DFT results

r²SCAN+rVV10 predicts that B_Al at the 180° (21-30) domain wall in wurtzite AlN (IDB* with kinks every 2½ cells, wall stepping by motion of these kinks, -2% biaxial strain perpendicular to the polar axis, charge state 0, one defect per 81 Å² of wall area) has a minimum B bond length at the lowest-energy domain-wall site of 1.61 Å, a Bader charge of B at its most stable site at the domain wall of 2.23 e, a shortest boron bond in the energetically preferred domain of 1.64 Å and a net Bader charge of B in the lower-energy domain of 2.20 e.